First-principles data

H-passivated Si(110), reaction SnCl4(g) + H* → SnCl3* + HCl(g) (exchange with a surface group; the two bonds swap partners) at a surface Si atom, 1.25 nm² surface cell by r²SCAN+rVV10 (remark: not checked against measurements) → activation barrier (from the adsorbed state) 1.81 eV, transition-state energy (relative to the separated reactants) 1.49 eV, reverse barrier (from the adsorbed products) 1.79 eV, overall barrier (largest rise from any state to a later one, desorption included) 1.81 eV
O-covered TiN(111) (1 ML O in the sites the next N layer would occupy), 1/3 of the O carrying H, reaction O-H* + HfI4 → O-HfI3* + HI, 0.93 nm² slab cell, gas phase at 10 Pa by transition-state theory on optB88-vdW//r²SCAN+rVV10 (remark: r2SCAN+rVV10 missed its lab check on sticking probabilities) → Arrhenius activation energy of the reaction from the adsorbed state (250 °C) 0.53 eV, log10 of the rate constant of the reaction from the adsorbed state in s⁻¹ (250 °C) 7.1, log10 of the reverse rate constant in s⁻¹ (250 °C) 7.5, log10 of the reaction probability per collision (250 °C) 0.0
gas-phase ion-pair formation e⁻ + Si(NMe2)2(OEt) → Si(NMe2)2⁺ + OEt⁻ + e⁻ by r²SCAN-D4//ωB97X-D3(BJ) (remark: not checked against measurements) → thermochemical threshold energy at 0 K 8.66 eV
gaseous Mn(MeCp)(CO)2, name: dicarbonyl(methylcyclopentadienyl)manganese by ωB97X-D3(BJ) (remark: a ground state's spin is unsure) → zero-point energy 3.526 eV
amorphous HfO2 with 6.7 OH per nm², reaction C4H7O2* + H* → C3H8 + CO2* at a full inhibitor layer of butanoic acid (bound by nPrCOOH + OH* → C4H7O2* + H2O; 5.0 per nm²), 1.19 nm² cell by transition-state theory on optB88-vdW//r²SCAN+rVV10 (remark: r2SCAN+rVV10 missed its lab check on layers' densities and losses; one patch of a glass that a learned potential made; with estimated vibrations) → log10 of the rate constant of the forward reaction in s⁻¹ (250 °C) -14.3
silicon-rich amorphous SiN:H network in which H makes up 13% of the atoms (Si52N56H16 cell), reaction Si-N + NH3 → Si-NH2 + H-N of one molecule with one Si-N bond, at one 1.83 Å bond picked for a low product, with the attacked Si bonded to 3 N and 1 Si, and the leaving N to 3 Si at angles of 114° and 125° to the bond by PBE0-D3(BJ) on r²SCAN+rVV10 geometries (remark: not checked against measurements; the glass is a bond-switching model) → energy of the molecule beside the bond before it reacts (relative to the free gas and the empty glass) -0.72 eV
alpha-cristobalite SiO2 (101) surface, single silanol coverage 4.9 /nm², reaction O-Zr(C5H5)(NMe2)2* + H2O → O-Zr(C5H5)(NMe2)(OH)* + HNMe2 (co-reactant's ligand exchange; following O-H* + ZrCp(NMe2)3 → O-Zr(C5H5)(NMe2)2* + HNMe2; the grafted Zr is bonded to one O of the surface), 1.63 nm² surface cell by HSE06-D3(BJ)//r²SCAN+rVV10 (remark: not checked against measurements) → adsorption energy before reaction (negative if bound) -0.69 eV, reaction energy (from the separated reactants to the separated products) -0.62 eV, reaction energy (from the separated reactants to the adsorbed products, before desorption) -0.90 eV, desorption energy of the gaseous product 0.28 eV
In2O3 in the amorphous phase, O atom (neighbours In at 2.04 Å (which has 4 O), In at 2.08 Å (6 O), In at 2.15 Å (5 O); 2.31 Å from the defect) at an O vacancy (charge 0; the missing O was bonded to 4 In; nearest metals In at 1.8 Å, In at 2.0 Å, In at 2.6 Å, In at 3.0 Å and In at 3.7 Å), broadening width 1 eV, energies corrected to reproduce the experimental peak in ZnO by LAK with a full core hole on r²SCAN geometries (remark: such values missed their lab check; a learned potential made the glass; it may ionize in a larger cell) → onset of the O K-edge absorption (where the cross-section reaches 0.25 Mb) 530.88 eV, centroid of the O K-edge absorption (over 528 to 548 eV) 538.21 eV, peak energy of the O K-edge absorption (1st of 4 peaks) 532.6 eV, peak energy of the O K-edge absorption (2nd of 4 peaks) 534.4 eV, peak energy of the O K-edge absorption (3rd of 4 peaks) 537.3 eV, peak energy of the O K-edge absorption (4th of 4 peaks) 539.8 eV